Simulation summary

[transition-state theory on optB88-vdW//r²SCAN+rVV10] clean copper (111) surface, reaction C4H10O3P* + H2 → BuPO3H2 + H* at a full inhibitor layer of butylphosphonic acid (bound by BuPO3H2 → PC4H10O3* + ½ H2; 5.4 per nm²), 1.48 nm² surface unit cell, gas-phase pressure of 10 Pa (remark: r2SCAN+rVV10 missed its lab check on layers' densities and losses; includes a rearrangement of the surface; other bonds change too; the saddle may be that of another motion; the top comes before the co-reactant splits): Arrhenius Ea of the reaction from the adsorbed state at 250 °C = 1.07 eV, log10 k_fwd (k_fwd in s⁻¹, adsorbed reactant) at 250 °C = -1.0
[transition-state theory on optB88-vdW//r²SCAN+rVV10] Mo native oxide, modeled as a-MoO3 with 4.1 OH/nm², reaction O-H* + MoCl5 → O-MoCl4* + HCl (with that O pulled off the surface), 1.46 nm² surface unit cell, gas-phase pressure of 10 Pa (remark: r2SCAN+rVV10 missed its lab check on sticking probabilities; an upper limit; from a constrained structure, not a true saddle; one patch of a glass that a learned potential made; with estimated vibrations): Arrhenius Ea of the reaction from the adsorbed state at 250 °C = 0.77 eV, log10 k_fwd (k_fwd in s⁻¹, adsorbed reactant) at 250 °C = 5.5, log10 of the reactive uptake coefficient at 250 °C = -1.4